Computed values

We ran DFT-LDA on a neutral Se-site vacancy (VSe) in NiSe (P-3m1) (36-atom supercell) and found that its DOS within ~0.4 eV of E_F is 0.851 states/eV per atom.
When Pd substituting for Co (4-fold site) in Co5B2P (Fmmm) (1 in 20) is calculated with r2SCAN meta-GGA, the lattice parameter along the a axis is 7.697 Å, the cell length b is 7.712 Å, the lattice constant c is 10.00 Å, the mean dopant–neighbour distance over the 4 closest atoms is 2.224 Å and the relative variation of the volume per atom is 1.678 %.
When Ca4MgTe5 (Immm) is calculated with HSE06 hybrid DFT, the calculated band gap is 2.41 eV.
When a Hf dopant on an Y site (HfY) in RhYZn4 (F-43m) (1 out of 4) is calculated with r2SCAN meta-GGA, the ΔE_sub is 1.03 eV.
When Hf substituting for Sr in SrCoGa5 (P4/mmm) (1 in 4) is calculated with r²SCAN+SOC, the DOS within ~0.4 eV of E_F is 0.333 states/eV per atom.
We ran DFT (PBEsol) on Cs2Po5 (C2/m) and found that its mean atomic volume is 44.0 Å^3/atom.
We ran DFT (PBEsol) on an In5Sr(100) slab (Cmmm) (9.4 Å slab) and found that its surface energy is 0.58 J/m².
We ran DFT-LDA on ScSe8Zr4 (R-3m) and found that its DOS within ~0.4 eV of E_F is 0.432 states/eV per atom.